[PBEsol] Ce1 Ga1 in Cmcm, no. 63, -1% isotropic strain within the (001) plane: mean Fermi velocity = 0.700 10⁵ m/s, spin polarisation near the Fermi level = 72.16 %, largest spin moment on one atom = 0.583 μB, energy relative to the unstrained cell = 1.675 meV/atom, mean in-plane stress, positive in tension = -1.210 GPa
[LDA] zinc-blende CdS in F-43m: bulk modulus = 69 GPa [observed: CdS (wurtzite, P63mc): bulk modulus 62.7 GPa]
[r²SCAN+D3(BJ)] C5H3ClN2O2 in P1, at 2 GPa: longest distance from N to its first shell of neighbours = 1.328 Å, change in volume = -9.842 %
[HSE06] Al1 Au2 Zr1 in P6_3/mmc, no. 194, biaxially strained by -2.4% in the (0001) plane, cell otherwise fixed: calculated band gap = 0.0 eV